First-principles data

Calculations on Li2Pd2PtSN8 (C2/m) with PET-MAD-S 1.6 (machine-learned potential) yield a Voigt–Reuss–Hill shear modulus of 55.00 GPa, an E_VRH of 144.0 GPa, a largest normal-mode wavenumber at the simulation cell's Brillouin-zone center of 701.4 1/cm and a mixing energy relative to Li₂Pd₃SN₈ and Li₂Pt₃SN₈ in the R3̄m structure of -16.03 meV atom⁻¹.
Calculations on hexagonal Mo₃InTe₃ (P6₃/m) with PBE (remark: doubtful) yield a Voigt–Reuss–Hill shear modulus of 19.09 GPa, an E_VRH of 48.01 GPa, an elastic tensor component C11 of 37.50 GPa, an elastic tensor component C12 of 15.94 GPa, an elastic tensor component C13 of 18.57 GPa and an elastic tensor component C33 of 175.9 GPa.
With GFN1-xTB (tight binding), we obtain for tetragonal HfGeSi₄N₈ (I4̄) a Voigt–Reuss–Hill shear modulus of 60.84 GPa, an E_VRH of 163.3 GPa, a largest normal-mode wavenumber at the simulation cell's Brillouin-zone center of 855.1 1/cm, a polycrystalline Poisson's ratio ν (Hill average) of 0.342, a polycrystalline longitudinal elastic wave velocity vl of 7.126 km/s and a S-wave velocity of the polycrystalline material of 3.492 km/s.
Calculations on monoclinic Pd₃Sb₂Se₂ (C2/m) with PET-OMAD-S (machine-learned potential) yield a Voigt–Reuss–Hill shear modulus of 15.76 GPa, an E_VRH of 43.74 GPa, a largest normal-mode wavenumber at the simulation cell's Brillouin-zone center of 232.0 1/cm, a polycrystalline Poisson's ratio ν (Hill average) of 0.388, a polycrystalline longitudinal elastic wave velocity vl of 3.185 km/s and a S-wave velocity of the polycrystalline material of 1.362 km/s.
With MACE-MPA-0 (machine-learned potential), we obtain for Hf4TiSnSiGeO16 (Pmmm) a Voigt–Reuss–Hill shear modulus of 100.5 GPa, an E_VRH of 258.1 GPa, a largest normal-mode wavenumber at the simulation cell's Brillouin-zone center of 791.4 1/cm, a polycrystalline Poisson's ratio ν (Hill average) of 0.284, a polycrystalline longitudinal elastic wave velocity vl of 6.677 km/s and a S-wave velocity of the polycrystalline material of 3.665 km/s.
Calculations on monoclinic Si₇C₆Ge (Cm) with PET-OMat-S (machine-learned potential) yield a Voigt–Reuss–Hill shear modulus of 141.1 GPa, an E_VRH of 333.5 GPa, a polycrystalline Poisson's ratio ν (Hill average) of 0.181 and a Vickers hardness HV from an empirical formula of 21.31 GPa.
Calculations on trigonal InGaSeTe (P3m1) with LDA yield a Voigt–Reuss–Hill shear modulus of 16.80 GPa, an E_VRH of 42.20 GPa, an elastic tensor component C11 of 76.36 GPa, an elastic tensor component C12 of 23.95 GPa and an elastic tensor component C13 of 13.51 GPa.
With PBE, we obtain for cubic SrSnO3 (Pm-3m) a Voigt–Reuss–Hill shear modulus of 88.14 GPa, an E_VRH of 219.6 GPa, an elastic tensor component C11 of 279.2 GPa, an elastic tensor component C12 of 76.59 GPa, an elastic tensor component C44 of 80.32 GPa and a polycrystalline Poisson's ratio ν (Hill average) of 0.246.
With MACE-MPA-0 (machine-learned potential), we obtain for monoclinic Sb₃Al₃P₂As₄ (Cm) a Voigt–Reuss–Hill shear modulus of 21.11 GPa, an E_VRH of 55.99 GPa, a largest normal-mode wavenumber at the simulation cell's Brillouin-zone center of 355.8 1/cm, a polycrystalline Poisson's ratio ν (Hill average) of 0.326, a polycrystalline longitudinal elastic wave velocity vl of 4.239 km/s and a S-wave velocity of the polycrystalline material of 2.152 km/s.
With SevenNet-l3i5 (machine-learned potential), we obtain for tetragonal SrCuMnAs₂ (I4̄m2) (remark: doubtful: it relaxed to a cell whose proportions differ from the given one's by over 8%) a Voigt–Reuss–Hill shear modulus of 18.56 GPa, an E_VRH of 49.42 GPa, an elastic tensor component C11 of 85.21 GPa, an elastic tensor component C12 of 28.82 GPa, an elastic tensor component C13 of 36.42 GPa and an elastic tensor component C33 of 67.27 GPa.
With PBEsol, we obtain for monoclinic Mg₂Cd₂CaZnO₆ (Cm) a Voigt–Reuss–Hill shear modulus of 27.42 GPa, an E_VRH of 75.83 GPa, a largest normal-mode wavenumber at the simulation cell's Brillouin-zone center of 576.3 1/cm, a polycrystalline Poisson's ratio ν (Hill average) of 0.383, a polycrystalline longitudinal elastic wave velocity vl of 5.544 km/s and a S-wave velocity of the polycrystalline material of 2.417 km/s.
With PET-OMat-S (machine-learned potential), we obtain for cubic nickel diarsenide (Fm3̄m) a Voigt–Reuss–Hill shear modulus of 32.24 GPa, an E_VRH of 88.74 GPa, an elastic tensor component C11 of 180.8 GPa, an elastic tensor component C12 of 89.03 GPa, an elastic tensor component C44 of 25.38 GPa and a polycrystalline Poisson's ratio ν (Hill average) of 0.376.
Calculations on tetragonal HfZrSn₂Si₄O₁₆ (P4̄m2) with MACE-MPA-0 (machine-learned potential) yield a Voigt–Reuss–Hill shear modulus of 88.50 GPa, an E_VRH of 231.6 GPa, a largest normal-mode wavenumber at the simulation cell's Brillouin-zone center of 1012 1/cm and a mixing energy relative to HfSnSi₂O₈ and ZrSnSi₂O₈ in the I4̄m2 structure of 0.541 meV atom⁻¹.
Calculations on cubic Cd₄Te₃Se (P4̄3m) with bond-order (force field) yield a Voigt–Reuss–Hill shear modulus of 17.70 GPa, an E_VRH of 46.35 GPa, a mixing energy relative to CdTe and CdSe in the F4̄3m structure of 9.449 meV atom⁻¹, a polycrystalline Poisson's ratio ν (Hill average) of 0.309, a polycrystalline longitudinal elastic wave velocity vl of 3.308 km/s and a S-wave velocity of the polycrystalline material of 1.739 km/s.
With PBE, we obtain for tetragonal NaKCl₂ (P4/mmm) a Voigt–Reuss–Hill shear modulus of 10.97 GPa, an E_VRH of 27.74 GPa, an elastic tensor component C11 of 33.23 GPa, an elastic tensor component C12 of 17.78 GPa, an elastic tensor component C13 of 7.68 GPa and an elastic tensor component C33 of 43.53 GPa.
Calculations on FeCo2Pd3 (Cm) with SevenNet-0 (machine-learned potential) (remark: doubtful: it relaxed to a cell whose proportions differ from the given one's by over 8%) yield a Voigt–Reuss–Hill shear modulus of 40.19 GPa, an E_VRH of 109.7 GPa, a largest normal-mode wavenumber at the simulation cell's Brillouin-zone center of 230.7 1/cm, a polycrystalline Poisson's ratio ν (Hill average) of 0.364, a polycrystalline longitudinal elastic wave velocity vl of 4.360 km/s and a S-wave velocity of the polycrystalline material of 2.015 km/s.
With PET-OMat-S (machine-learned potential), we obtain for ZnCd3TeSe3 (R3m) a Voigt–Reuss–Hill shear modulus of 17.07 GPa, an E_VRH of 45.28 GPa, a largest normal-mode wavenumber at the simulation cell's Brillouin-zone center of 173.4 1/cm and a mixing energy relative to ZnCd₃Te₄ and ZnCd₃Se₄ in the P4̄3m structure of 10.82 meV atom⁻¹.
With PET-OMat-S (machine-learned potential), we obtain for orthorhombic InGa₂P₂As (Imm2) a Voigt–Reuss–Hill shear modulus of 37.71 GPa and an E_VRH of 94.49 GPa.
Calculations on orthorhombic SnGeO₄ (Pmmm) with BLYP yield a Voigt–Reuss–Hill shear modulus of 66.37 GPa, an E_VRH of 172.6 GPa, a polycrystalline Poisson's ratio ν (Hill average) of 0.301, a polycrystalline longitudinal elastic wave velocity vl of 6.307 km/s, a S-wave velocity of the polycrystalline material of 3.368 km/s and a Debye temperature from elastic wave velocities of 488.2 K.
With PET-OMat-S (machine-learned potential), we obtain for monoclinic Ta₂Nb₂V₂C₅N (Pm) a Voigt–Reuss–Hill shear modulus of 104.0 GPa, an E_VRH of 274.1 GPa, a largest normal-mode wavenumber at the simulation cell's Brillouin-zone center of 735.0 1/cm and a mixing energy relative to TaNbVN₃ and TaNbVC₃ in the P6̄ structure of -9.773 meV atom⁻¹.
Calculations on tetragonal MgZnF₄ (I4₁md) with PBEsol yield a Voigt–Reuss–Hill shear modulus of 42.29 GPa, an E_VRH of 112.0 GPa, a largest normal-mode wavenumber at the simulation cell's Brillouin-zone center of 512.9 1/cm, a mixing energy relative to MgF₂ and ZnF₂ in the P42/mnm structure of 1.549 meV atom⁻¹, a polycrystalline Poisson's ratio ν (Hill average) of 0.325 and a polycrystalline longitudinal elastic wave velocity vl of 6.332 km/s.
Calculations on zinc blende SiGe with PBE yield a Voigt–Reuss–Hill shear modulus of 56.89 GPa, an E_VRH of 135.9 GPa, a ΔE_mix vs. Fd3̄m Si and Fd3̄m Ge of 27.65 meV atom⁻¹, a polycrystalline Poisson's ratio ν (Hill average) of 0.194, a polycrystalline longitudinal elastic wave velocity vl of 6.289 km/s and a S-wave velocity of the polycrystalline material of 3.874 km/s.
With PET-OMat-S (machine-learned potential), we obtain for tetragonal Zn₂In₂Se₃S (P4/mmm) a Voigt–Reuss–Hill shear modulus of 27.74 GPa, an E_VRH of 72.19 GPa, a largest normal-mode wavenumber at the simulation cell's Brillouin-zone center of 202.7 1/cm, a polycrystalline Poisson's ratio ν (Hill average) of 0.301, a polycrystalline longitudinal elastic wave velocity vl of 4.046 km/s and a S-wave velocity of the polycrystalline material of 2.158 km/s.
With PBE, we obtain for cubic Nb₆PbSi (Pm3̄) a Voigt–Reuss–Hill shear modulus of 61.86 GPa, an E_VRH of 164.9 GPa, a polycrystalline Poisson's ratio ν (Hill average) of 0.333, a polycrystalline longitudinal elastic wave velocity vl of 5.214 km/s, a S-wave velocity of the polycrystalline material of 2.609 km/s and a Debye temperature from elastic wave velocities of 331.8 K.